HSE predicts that Se on Si's site next to interstitial Ni in diamond cubic Si (Fd-3m) (in its lowest form at each charge) (remark: it may have changed its form) has an E_v-referenced +1/0 charge-state transition energy at -2% biaxial strain in the (001) plane, most favourable orientation of 0.540 eV.